First-principles data

Within DFT-r2SCAN, Sb at the Si position (site 2 of 2) in GeSi [I2_12_12_1] (substitution level 1/16) is found to have a unit-cell parameter a of 5.593 Å, a lattice parameter b of 5.593 Å, a unit-cell edge length c of 11.11 Å, an average distance from the dopant site to its 4 nearest neighbors of 2.597 Å and a relative change in volume per atom of 1.817 %. Within PET-OMat-S (machine-learned potential), neutral antisite Sb on the In sublattice (site 1 of 2) in indium antimonide InSb [Cmcm] (supercell of 24 atoms, under antimony-rich conditions) is found to have a formation energy E_f of 0.25 eV. The (1 1 0) surface plane of Fe3Sn intermetallic [Fm-3m] (8.4 Å thick film) was studied in DFT-PBEsol, where its electron work function equals 4.61 eV. The (0001) surface plane of gallium indium oxide GaInO3 [R-3] (9.4 Å thick film) was studied in DFT-PBEsol, where its ionization potential (IP) equals 6.44 eV. The (0 0 1) surface plane of molybdenum iron boride MoFe2B4 [Immm] (12.5 Å thick film) was studied in DFT-r2SCAN, where its electronic DOS in a window of about ±0.2 eV centered on the Fermi energy equals 0.356 states/eV per atom, its spin polarisation near the Fermi level equals -38.89 % and its max. atomic spin moment ms equals 2.094 Bohr magnetons. The (11-20) surface plane of IrCo intermetallic [R-3m] (5.2 Å thick film) was studied in DFT (LDA), where its mean nearest-neighbour distance equals 2.427 Å, its slab thickness d between the centres of the outermost atoms equals 3.628 Å and its smallest interatomic separation equals 2.393 Å. As2B3Ga3N4 [Cm] was studied in DFT-PBEsol, where its crystallographic density Dx equals 5.577 g/cm³, its mean nearest-neighbour distance equals 1.766 Å, its unit-cell parameter a equals 5.385 Å, its lattice parameter b equals 9.494 Å, its unit-cell edge length c equals 5.213 Å and its conventional-cell β equals 90.80 deg. Within RPBE, the (1 0 0) surface plane of zirconium oxide ZrO2 [Pca2_1] (8.0 Å thick film) (remark: doubtful: it includes the strain energy of another functional's geometry) is found to have a specific surface energy of 0.87 J/m^2. Measurements on ZrO2 (monoclinic, P21/c) find a mean surface energy of 1.9 J/m² (surface enthalpy, derived from experimental data). the lithium iron vanadium oxide LiFeVO4 [Cmcm] was studied in DFT-r2SCAN (remark: doubtful), where its electronic DOS in a window of about ±0.4 eV centered on the Fermi energy equals 0.226 states/eV per atom and its spin polarisation near the Fermi level equals -95.04 %. Within DFT-PBE, a (110) slab of aluminum antimonide AlSb (slab thickness of about 13 Å) is found to have an ionization potential (IP) of 4.82 eV. N at the O position (site 1 of 3) in B-O5Ta2 [C2/c] (10% N doping) was studied in DFT-r2SCAN, where its unit-cell parameter a equals 13.01 Å, its lattice parameter b equals 4.878 Å, its unit-cell edge length c equals 5.549 Å, its average distance from the dopant site to its 2 nearest neighbors equals 1.986 Å and its relative change in volume per atom equals 1.660 %. Within DFT-PBE, the neutral Sn vacancy (site 2 of 2) in PdAuSn8 intermetallic [C2] (30 atoms/cell) is found to have an electronic DOS in a window of about ±0.4 eV centered on the Fermi energy of 0.459 states/eV per atom. A (010) slab of titanium silicide TiSi (ca. 10 Å thick, outermost titanium exchanged for hafnium) was studied in SCAN, where its electronic DOS in a window of about ±0.2 eV centered on the Fermi energy equals 0.489 states/eV per atom. Within HSE06@PBE, a 2D slab of Al5InS2Se3Te is found to have a calculated band gap of 2.37 eV. Within DFT-PBE, the (001) surface of Ni2Ge [Pnma] (3.6 Å film) is found to have a mean nearest-neighbour distance of 2.389 Å, a slab thickness d between the centres of the outermost atoms of 2.338 Å and a smallest interatomic separation of 2.298 Å. Within HSE06@PBE, a 2D slab of 2H-SSeW (2 monolayers) (remark: doubtful) is found to have an electron affinity (EA) of 3.01 eV.